DFT results

- B20-type MnGe: DFT (r2SCAN) ΔE_f -0.1 eV atom⁻¹
- rhombohedral CuFeHf2O6 (space group R3): r²SCAN+U ΔE_f -2.7 eV atom⁻¹
- orthorhombic AgMg3Fe2O4(BO3)2 (space group Pbam): r²SCAN+U ΔE_f -2.3 eV atom⁻¹
- HfSnN2 (space group R-3m): DFT (r2SCAN) ΔE_f -0.7 eV atom⁻¹
- tetragonal Cr2Ga3Si (space group P4mm): DFT (r2SCAN) ΔE_f -0.1 eV atom⁻¹
- HfFeCu2 (space group R3m): DFT (r2SCAN) ΔE_f -0.2 eV atom⁻¹
- hexagonal AuCrS2 (space group P63/mmc): hybrid DFT (HSE06) ΔE_f -0.8 eV atom⁻¹
- hexagonal Hf3MoN6 (space group P-62m): DFT (r2SCAN) ΔE_f -1.2 eV atom⁻¹
- Ta3Cr (space group Pm-3n): DFT (r2SCAN) ΔE_f 0.1 eV atom⁻¹
- cubic HfMoMn4 (space group F-43m): DFT (PBEsol) ΔE_f -0.1 eV atom⁻¹
- triclinic BiMoSbSe5 (space group P1): r²SCAN+rVV10 ΔE_f -0.5 eV atom⁻¹
- Sr2CrTcO6 (space group R-3): r²SCAN+U ΔE_f -2.6 eV atom⁻¹
- orthorhombic ZrPtGe (space group Pnma): r²SCAN+D4 ΔE_f -1.1 eV atom⁻¹
- orthorhombic MnAlSi2 (space group Cmmm): DFT (r2SCAN) ΔE_f -0.1 eV atom⁻¹
- orthorhombic Sr2Al2Se5 (space group Pbca): DFT (r2SCAN) ΔE_f -1.7 eV atom⁻¹
- tetragonal Mn2FeF6 (space group P42/mnm): r²SCAN+U ΔE_f -2.8 eV atom⁻¹
- MgGe(BO3)2 (space group R-3): DFT (r2SCAN) ΔE_f -2.5 eV atom⁻¹
- tetragonal Ni2Pd3Cu2Au (space group P4mm): DFT (r2SCAN) ΔE_f 0.0 eV atom⁻¹
- rhombohedral ZrSbN3 (space group R3c): DFT (r2SCAN) ΔE_f -0.5 eV atom⁻¹
- Ba2NiPdO5 (space group P2/m): r²SCAN+U ΔE_f -1.8 eV atom⁻¹
- Hf3O5 (space group I-4m2): DFT (r2SCAN) ΔE_f -3.4 eV atom⁻¹
- triclinic GaSiAsO5 (space group P1): r²SCAN+rVV10 ΔE_f -2.2 eV atom⁻¹
- monoclinic BaMgSn2Se6 (space group C2/m): DFT (r2SCAN) ΔE_f -1.0 eV atom⁻¹
- monoclinic Cu2Ru2O5 (space group C2/m): DFT (r2SCAN) ΔE_f -0.9 eV atom⁻¹
- ZnSb2Te4 (space group P-3m1): HSEsol ΔE_f -0.2 eV atom⁻¹
- YCo3Al2 (space group P6/mmm): DFT (PBEsol) ΔE_f -0.4 eV atom⁻¹
- trigonal Co3Ni3C (space group P31m): DFT (PBEsol) ΔE_f 0.1 eV atom⁻¹
- monoclinic Rh3Te8 (space group P21/c): DFT (r2SCAN) ΔE_f -0.4 eV atom⁻¹
- orthorhombic LiSr4CuNi2N4 (space group Cmmm): DFT (r2SCAN) ΔE_f -0.6 eV atom⁻¹
- Mn3Ni2Be20Al5 (space group C2): DFT (r2SCAN) ΔE_f -0.3 eV atom⁻¹
- monoclinic Pt4Si (space group P21/m): DFT (r2SCAN) ΔE_f -0.4 eV atom⁻¹
- tetragonal W5AuBi (space group I4/mmm): DFT (r2SCAN) ΔE_f 0.2 eV atom⁻¹